Simulation summary

[harmonic transition-state theory on optB88-vdW//rev-vdW-DF2] HCOOH(a) → HCO(a) + OH(a) on Mo(110) precovered with 2.7 × 10¹⁴ N(CH₃)₂/cm², 1.12 nm² cell (remark: the same calculation in rev-vdW-DF2 missed its lab check on clean surfaces' barriers; any barrier to entering the layer is left out): log10 of the reactive uptake coefficient at 300 °C, excluding site blocking by the layer = 0.0
[harmonic transition-state theory on rev-vdW-DF2] the reaction HCOOH* → COOH* + H* on Ru(10-15) precovered with 1.8 acac per nm², 1.69 nm² cell, acac: acetylacetonate (remark: this method missed its lab check on clean surfaces' barriers; any barrier to entering the layer is left out; the saddle is mainly another motion than the bond's breaking): log10 of the reactive uptake coefficient at 300 °C, excluding site blocking by the layer = 0.0
[harmonic transition-state theory on r²SCAN+rVV10//rev-vdW-DF2] CH₃CH₂I* dissociation into CH₃CHI* + H* on the Rh(111) surface at an acac coverage of 1.9 nm⁻², 1.57 nm² cell, acac: acetylacetonate (remark: the same calculation in rev-vdW-DF2 missed its lab check on clean surfaces' barriers; any barrier to entering the layer is left out; the slab's lower magnetic state isn't used): log10 of the reactive uptake coefficient at 300 °C, excluding site blocking by the layer = 0.0
[harmonic transition-state theory on r²SCAN+rVV10//rev-vdW-DF2] reaction N2H4* → 2 NH2* on Ir(211) precovered with 1.6 hfac per nm², 1.82 nm² cell, hfac: hexafluoroacetylacetonate (remark: the same calculation in rev-vdW-DF2 missed its lab check on clean surfaces' barriers; any barrier to entering the layer is left out): log10 of the reactive uptake coefficient at 300 °C, excluding site blocking by the layer = 0.0